Q: What does r2SCAN+U give for Sr3NiInO6 (space group #15)?
A: The 3d orbital population per Ni atom (occupied states) is 8.1, the band center ε_3d − E_VBM of occupied Ni states is -3.47 eV, the 5s orbital population per In atom (occupied states) is 0.6, the band center ε_5s − E_VBM of occupied In states is -5.21 eV, the 5p orbital population per In atom (occupied states) is 0.7 and the band center ε_5p − E_VBM of occupied In states is -3.18 eV.

Q: What does r2SCAN+rVV10 give for Y7InSe5 (space group #63)?
A: The minimum Y–Se interatomic distance is 2.80 Å and the minimum Y–In interatomic distance is 3.10 Å.

Task: estimate the r2SCAN result for α-hafnium oxide phosphate.
Answer: second-order elastic constant C44 34.7 GPa, second-order elastic constant C55 64.4 GPa, second-order elastic constant C66 36.9 GPa, second-order elastic constant C15 21.9 GPa, second-order elastic constant C25 -8.6 GPa and second-order elastic constant C35 40.7 GPa

Q: What does r2SCAN give for ZrAuIn (space group #186)?
A: The computed band gap is 0.00 eV.

Task: estimate the r2SCAN result for SrZnSn2 (space group P21/m).
Answer: second-order elastic constant C46 5.3 GPa

Task: estimate the HSE06 result for Rb2Ca2BiAs (space group #99).
Answer: computed direct band gap 1.68 eV, computed SOC-corrected band gap 1.20 eV and computed minimum direct band gap with spin-orbit coupling 1.21 eV

Q: What does r2SCAN+U give for Cs2KCoF6 (space group Immm)?
A: The net magnetic moment μ is 0.00 μ_B/atom.

Q: What does r2SCAN+rVV10 give for C2H6AlBr3Te (space group #57)?
A: The zz component of the Te electric-field-gradient tensor in its principal axis system is -50.9 ×10²¹ V/m² and the ηQ(Te) is 0.60.

Q: What does r2SCAN give for Mg2InVO6 (space group #146)?
A: The average volume per atom is 10.6 Å³ per atom.

Q: What does r2SCAN give for Ca3MgGa (space group #63)?
A: The density of states at the Fermi level is 0.62 per eV per atom.

Q: What does r2SCAN+rVV10 give for Na2CeSb2S6 (space group #12)?
A: The 5d orbital population per Ce atom (occupied states) is 2.1, the 4f orbital population per Ce atom (occupied states) is 1.0, the band center ε_4f − E_VBM of occupied Ce states is -1.23 eV, the 5s orbital population per Sb atom (occupied states) is 1.9, the band center ε_5s − E_VBM of occupied Sb states is -7.80 eV and the 5p orbital population per Sb atom (occupied states) is 2.2.

Q: What does r2SCAN+U give for CaNiGe2O6 (space group P21/c)?
A: The energy separation to the next valence band of the same spin is 0.19 eV.

Task: estimate the r2SCAN with spin–orbit coupling result for AuPClF3 (space group #62).
Answer: r2SCAN band gap with spin-orbit coupling 3.39 eV

Task: estimate the r2SCAN result for Ni2HfSi (space group #194).
Answer: total spin mag. moment incl. SO coupling 0.13 μB per formula unit

Task: estimate the r2SCAN+rVV10 result for Y5BTe4 (space group #79).
Answer: modulus of elasticity in shear 37.5 GPa, modulus of elasticity in tension 93.9 GPa, Poisson's coefficient ν 0.25, crystal density 5.88 g cm⁻³, incompressibility K 63.2 GPa and universal anisotropy index A^U 0.50

Q: What does r2SCAN give for cubic double perovskite BYNO?
A: The effective mass of electrons is 0.78 m0.